Calculated properties

1. Br10CoY6 (P-1, No. 2), -3% uniaxial strain along [100], other dimensions held: PET-OMat-S (machine-learned potential) E_strain 3.915 meV atom⁻¹, axial stress under uniaxial loading (tensile positive) -1.256 GPa
2. CuOScTe (Pmm2, No. 25), +2% biaxial strain in the (001) plane: SevenNet-l3i5 (machine-learned potential) E_strain 7.595 meV atom⁻¹, ⟨σ_∥⟩ (tension positive) 3.216 GPa
3. Pt2Al9 (P21/c), +2.25% biaxial strain in the (001) plane, other dimensions held: PET-OMat-S (machine-learned potential) E_strain 13.33 meV atom⁻¹, ⟨σ_∥⟩ (tension positive) 5.348 GPa
4. CuZn2GaS4 (I-42m), -0.75% uniaxial strain along [001]: LDA E_strain 0.212 meV atom⁻¹, axial stress under uniaxial loading (tensile positive) -0.493 GPa
5. Ga3N2Sb (P3m1), +2.25% biaxial strain in the (0001) plane: r2SCAN+rVV10 E_strain 13.02 meV atom⁻¹, ⟨σ_∥⟩ (tension positive) 5.548 GPa
6. wurtzite AsGa (P63mc, No. 186), +2% biaxial strain in the (10-10) plane, other dimensions held: Tersoff (force field) E_strain 9.342 meV atom⁻¹, ⟨σ_∥⟩ (tension positive) 3.146 GPa
7. OS3Zn4 (P3m1, No. 156), +1% biaxial strain in the (0001) plane: HSE06 (remark: doubtful: it includes the strain energy of another functional's geometry) E_strain -2.573 meV atom⁻¹
8. AlGaN3Sc (I4mm, No. 107), -1% biaxial strain in the (001) plane: CHGNet 0.3.0+D3(BJ) (machine-learned potential) E_strain 1.303 meV atom⁻¹, ⟨σ_∥⟩ (tension positive) -2.395 GPa
9. ordered Ga1.5Al0.5O3 (Cm, No. 8), +0.75% shear strain between [100] and [010]: PBEsol E_strain 0.174 meV atom⁻¹, stress in shear 0.740 GPa
10. In2GaAlSb4 (Pmm2), +1.5% uniaxial strain along [010]: PBEsol E_strain 1.307 meV atom⁻¹, axial stress under uniaxial loading (tensile positive) 0.888 GPa
11. ordered Ge0.5Si2.5N4 (Pm, No. 6), -2.4% biaxial strain in the (001) plane, other dimensions held: GFN1-xTB (tight binding) E_strain 18.67 meV atom⁻¹, ⟨σ_∥⟩ (tension positive) -11.29 GPa
12. ordered Sc0.6In0.2Al0.2N (I4mm, No. 107), +2% biaxial strain in the (110) plane: PET-MAD-S 1.6+D3(BJ) (machine-learned potential) E_strain 10.48 meV atom⁻¹, ⟨σ_∥⟩ (tension positive) 7.286 GPa
13. ordered In0.5Al0.5GaO3 (R3, No. 146), +3% uniaxial strain along [1-100], other dimensions held: PET-MAD-S 1.6+D3(BJ) (machine-learned potential) E_strain 10.08 meV atom⁻¹, axial stress under uniaxial loading (tensile positive) 10.49 GPa
14. InSe, two-dimensional (2D) nanosheet, +1% biaxial strain in its plane: PBE E_strain 1.330 meV atom⁻¹, average in-plane stress (tensile positive) 0.601 N/m
15. ordered Mg0.75Cd0.25O (Pm-3m, No. 221), -2% biaxial strain in the (001) plane: PBEsol E_strain 8.416 meV atom⁻¹, ⟨σ_∥⟩ (tension positive) -6.407 GPa
16. ordered Hf0.5Ti0.5O2 (P21/m, No. 11), +3.6% uniaxial strain along [010]: PBEsol E_strain 7.219 meV atom⁻¹, axial stress under uniaxial loading (tensile positive) 6.147 GPa
17. antifluorite Na2Te, +2.4% uniaxial strain along [111], other dimensions held: SCAN (remark: doubtful: the cell may not be fully relaxed) E_strain 4.088 meV atom⁻¹, axial stress under uniaxial loading (tensile positive) 0.936 GPa
18. β-O2Pt, +2.4% biaxial strain in the (001) plane, other dimensions held: PBE E_strain 15.58 meV atom⁻¹, ⟨σ_∥⟩ (tension positive) 9.340 GPa
19. half-Heusler TaFeSb (F-43m), +3% uniaxial strain along [110]: CHGNet 0.3.0 (machine-learned potential) E_strain 0.970 meV atom⁻¹, axial stress under uniaxial loading (tensile positive) 0.650 GPa
20. HfO3Sr (Imma, No. 74), -0.5% uniaxial strain along [100]: AM05 E_strain 0.261 meV atom⁻¹, axial stress under uniaxial loading (tensile positive) -1.229 GPa
21. BaO9Sr2Ti3 (P4/mmm, No. 123), -1.6% biaxial strain in the (001) plane: PET-OMat-S (machine-learned potential) E_strain 7.051 meV atom⁻¹, ⟨σ_∥⟩ (tension positive) -5.806 GPa
22. PdPtSi2 (Pmc21, No. 26), +0.75% uniaxial strain along [010]: MACE-MPA-0 (machine-learned potential) E_strain 0.408 meV atom⁻¹, axial stress under uniaxial loading (tensile positive) 1.159 GPa
23. ordered Sn0.2Si0.3Ge0.5 (I-4m2, No. 119), +1.2% biaxial strain in the (001) plane: GFN1-xTB (tight binding) E_strain 2.055 meV atom⁻¹, ⟨σ_∥⟩ (tension positive) 1.083 GPa
24. TiTaAl6 (Cmmm), +3% biaxial strain in the (010) plane, other dimensions held: r2SCAN (remark: doubtful) E_strain 27.34 meV atom⁻¹